1. AgMn5I12 in C2/m: r2SCAN+U+rVV10 electronic density of states at the Fermi level N(EF) 0.31 per eV per atom
2. Sr2PtAg in P4/mmm: r²SCAN electronic density of states at the Fermi level N(EF) 0.50 per eV per atom